DFT results

compound  symmetry  case  experiment  method  result
trigonal InGa7Se6S2  P3m1, trigonal  -2% uniaxial strain along [11-20]  -  rVV10  wavenumber of the lowest-lying optical phonon at the Brillouin zone centre (negative if imaginary) 12.19 1/cm
tetragonal LaGe2  I4_1/amd, tetragonal  on the lattice of LaSi2  unstrained LaGe2 (phase not stated): resistivity 87 μΩ cm (298 K)  DFT (r2SCAN)  wavenumber of the lowest-lying optical phonon at the Brillouin zone centre (negative if imaginary) 65.12 1/cm; ρ_ab (phonon-limited, 300 K) 35.50 μΩ-cm; e-ph resistivity at 300 K (I ∥ c) 36.31 μΩ-cm; λ_ep 0.709; mean free path l_e of conduction electrons at 300 K 4.610 nm
monoclinic BiIn2SbTe6  Pm, monoclinic  -3% biaxial strain in the (001) plane  -  rVV10  wavenumber of the lowest-lying optical phonon at the Brillouin zone centre (negative if imaginary) 31.65 1/cm
LaBiGa2O6  Imm2  on the lattice of LaBiAl2O6  -  DFT (PBEsol)  wavenumber of the lowest-lying optical phonon at the Brillouin zone centre (negative if imaginary) 40.88 1/cm; average high-frequency dielectric constant 5.935; directionally averaged long-wavelength refractive index 2.436
monoclinic GaAl5P5As  Cm, monoclinic  -1% biaxial strain in the (001) plane  -  DFT (PBEsol)  wavenumber of the lowest-lying optical phonon at the Brillouin zone centre (negative if imaginary) 78.03 1/cm; average high-frequency dielectric constant 8.867; directionally averaged long-wavelength refractive index 2.978
cubic Li3Ga  Fm-3m, cubic  -3.6% biaxial strain in the (110) plane, other dimensions held  -  DFT (r2SCAN)  wavenumber of the lowest-lying optical phonon at the Brillouin zone centre (negative if imaginary) 216.8 1/cm
rhombohedral ordered Mg0.5Cd0.5Te  R3m, rhombohedral  -  -  DFT (r2SCAN)  wavenumber of the lowest-lying optical phonon at the Brillouin zone centre (negative if imaginary) 34.95 1/cm
monoclinic Li3Tl2Br5  C2/m, monoclinic  +0.5% biaxial strain in the (001) plane  -  DFT (PBEsol)  wavenumber of the lowest-lying optical phonon at the Brillouin zone centre (negative if imaginary) 29.55 1/cm; average high-frequency dielectric constant 4.143; directionally averaged long-wavelength refractive index 2.035